RPBE at r2SCAN's lattice run on 4H-SiC (P63mc), B on Si's site next to Be on Si's site, 4H polytype, charge -1, C1 symmetry, local vibrational mode: the 3rd highest of 3, mostly of atoms other than the defect's B and Be, in a phonon gap (remark: its lab check passed, but had no case like this) finished: mode frequency (harmonic) = 700 cm^-1
PBEsol on HSE06 geometries run on anatase TiO2 (I41/amd), point defect Mn_Ti, defect charge -1, total spin 2, point group approx. D2d finished: integrated spin density summed over all Mn sites = 3.46 electrons, integrated spin density summed over all O sites = 0.24 electrons, integrated spin density summed over all Ti sites = 0.29 electrons
LAK on r2SCAN geometries run on indium zinc oxide (amorphous, 2 In per 1 Zn), O atom (neighbours Zn at 1.91 Å (which has 4 O), Zn at 1.92 Å (4 O), In at 2.09 Å (5 O), Zn at 2.11 Å (5 O); 3.36 Å from the defect) at an O vacancy holding one H (charge -1; as H on metal; the missing O was bonded to 3 In; nearest metals In at 1.9 Å, In at 2.0 Å, In at 2.7 Å, Zn at 3.0 Å and Zn at 3.1 Å) (remark: such values missed their lab check; a learned potential made the glass; it may ionize in a larger cell; metals trap two of the electrons, and in HSE06 such forms are almost never as stable as charge +1) finished: NQCC C_Q for ¹⁷O = 2.55 MHz, asymmetry η_Q of the quadrupole coupling tensor = 0.45
RPBE//rev-vdW-DF2 run on cyclo[CCHCHCHCHCH] on Si/Ti-terminated (131)-oriented TiSi2 (C54 structure type, axes chosen so that a < b < c) (remark: the same calculation in rev-vdW-DF2 missed its lab check) finished: formation energy with CH4(g) and H2(g) as reference states = 7.29 eV
r²SCAN run on β-Si3N4, Hf_Si–Hf_Si, lowest-energy configuration for each charge state (remark: not checked against measurements) finished: relaxation volume ΔV_rel of the 0 charge state = 23.5 Å^3, slope of the defect formation energy versus biaxial strain in the (001) plane (tensile positive) for charge state 0 = -439 meV/%, strain derivative of the defect formation energy for uniaxial stress along [100] (tensile strain positive), charge state 0, minimum over defect orientations = -173 meV/%, strain sensitivity of the defect formation energy under [100] uniaxial tensile stress, signed maximum over orientations (q = 0) = -71 meV/%
r2SCAN with HSE06 band edges run on MgZn7Se8 (F-43m), N on Se's site, an ordered alloy, on the 16e site with 3 Zn + 1 Mg neighbours at a mean 2.47 Å (remark: a further charge may be stable; this method missed its lab check) finished: highest thermodynamically stable charge state = 0.00 e, lowest stable charge state = -1 e
HSE06-D3(BJ)//r2SCAN+rVV10 run on uncovered monoclinic HfO2 (-111), ligand transfer O* + TaF5 → O-TaF4* + F*, which hands F to a top Hf atom (originally bonded to 6 O), lateral cell area of 1.31 nm² (remark: not checked against measurements) finished: reactant adsorption energy before reaction (negative means binding) = -3.57 eV, E(product) − E(separated reactants) = -3.37 eV
harmonic transition-state theory on r2SCAN+rVV10//rev-vdW-DF2 run on the reaction SiCl4* → SiCl3* + Cl* on Si-terminated CoSi2(111) precovered with 2.7 Me-amd per nm², 1.49 nm² cell, Me-amd: N,N'-dimethylacetamidinate (remark: the same calculation in rev-vdW-DF2 missed its lab check on clean surfaces' barriers; the layer has a lower arrangement that the search missed; the barrier may be too low, as DFT didn't follow the whole path; may be too fast, as any rise to the separated fragments isn't counted) finished: log₁₀ of the forward rate constant k_f (s⁻¹) at 200 °C = 5.3, log₁₀ of the forward rate constant k_f (s⁻¹) at 300 °C = 6.8, log₁₀ of the forward rate constant k_f (s⁻¹) at 400 °C = 7.8, log10 of the reactive sticking coefficient at 300 °C, neglecting site blocking by the layer = -4.0
r2SCAN+rVV10 with HSE06 band edges run on ordered AlSb0.75As0.25 (P-43m), point defect Cl_i, atomically ordered alloy (remark: a lower state may be missing) finished: highest thermodynamically stable charge state = 1 e, lowest stable charge state = -1 e
DD-r2SCAN run on indium phosphide (InP), point defect Pt_In, net magnetization 3 μB (q = 0), 2 μB (q = -1) (remark: the spin is unsure) finished: ε(0/-1) − E_v = 0.87 eV, E_c − ε(0/-1) = 0.61 eV
LAK on r2SCAN geometries run on indium zinc oxide (amorphous, 1 In per 1 Zn), In atom (bonded to 5 O; to 6 O without the defect; 2.35 Å from the defect) at an O vacancy with one H 3.6 Å away (charge -1; as H on metal; the missing O was bonded to 1 In and 3 Zn; the metals nearest to the vacant site are In at 2.0 Å, Zn at 2.1 Å, In at 2.4 Å, In at 2.6 Å and Zn at 3.1 Å) (remark: such values missed their lab check, which had only other elements; a learned potential made the glass; it may ionize in a larger cell; metals trap two of the electrons, and in HSE06 such forms are almost never as stable as charge +1) finished: ¹¹⁵In quadrupolar coupling constant C_Q = 217 MHz
HSE06 on r2SCAN geometries run on amorphous indium gallium zinc oxide with an atomic ratio of In:Ga:Zn = 1:1:4, O atom (bonded to 1 In, 1 Ga and 1 Zn; 3.24 Å from the defect) at interstitial H (charge -1; as H on metal; nearest metals Zn at 1.6 Å, Zn at 1.8 Å, Zn at 2.7 Å, Zn at 3.0 Å and Ga at 3.1 Å) (remark: such values missed their lab check; a learned potential made the glass; usually not the lowest form at this charge) finished: NQCC C_Q for ¹⁷O = 5.00 MHz